DFT results

At the GW (G0W0 from HSE06) level, TlSmF4 [Pnma, #62] (start: HSE06) (remark: 4f levels left out) shows a calculated band gap of 6.46 eV.
According to DFT-HSE06, B3 magnesium sulphide has a calculated band gap of 4.55 eV.